Compound & Space group & System & Method & Cell volume per atom [Å³/atom] \\
\hline
CoNiGe$_2$ & Pmc2$_1$, no. 26 & biaxially strained by +0.75% in the (100) plane & DFT (PBE) & 13.5 \\